hybrid DFT (HSE06) run on C₁₃H₁₅ClMoO₃ (#2) finished: calculated direct band gap = 3.26 eV, calculated band gap including spin-orbit coupling = 3.26 eV
DFT (r2SCAN) run on Nd₂Fe₁₅Co₂ (#166) finished: Bader volume averaged over Nd sites = 18.4 Å3, Bader volume averaged over Fe sites = 13.6 Å3, Bader volume averaged over Co sites = 13.0 Å3
DFT (r2SCAN) run on TiFeRh6 (P4/mmm) finished: C11 = 452 GPa, C12 = 102 GPa, C13 = 193 GPa, C33 = 363 GPa, C44 = 173 GPa, C66 = 87.8 GPa
DFT (r2SCAN) run on Y2Zn15Ga2 (R-3m) finished: reflectance at 450 nm = 70 %, reflectance at 550 nm = 64 %, reflectance at 633 nm = 62 %, reflectance at 650 nm = 61 %
r2SCAN+rVV10 shifted to the HSE06 gap run on KVH₂Cl₈ (#2) finished: 589 nm refractive index along an indicatrix axis inclined at 52° to a = 2.53, n(589 nm) at 30° from c = 2.55, n(589 nm) at 35° from the b axis = 3.39
DFT (r2SCAN) run on NiAuS2 (R-3m) finished: N(EF) including spin-orbit coupling = 0.40 per eV per atom
DFT (r2SCAN) run on MnRu5Ga6 (Immm) finished: free-carrier plasma frequency = 3.08 eV, root mean square (RMS) electron velocity on the Fermi surface = 4.30 ×10⁵ m/s, figure of merit ρ0λ = 24.2 ×10⁻¹⁶ Ω m², ωp,min = 2.65 eV, largest principal plasma frequency = 3.40 eV, best-axis ρλ = 20.7 ×10⁻¹⁶ Ω m²
r2SCAN+U run on RbFeCl₃ (#15) finished: incompressibility = 18 GPa